First-principles data

Within r²SCAN+D3(BJ), Bi4CN35 (space group P1) is found to have a cell parameter a of 7.510 Å, a lattice parameter b of 8.749 Å and a unit cell dimension c of 10.00 Å.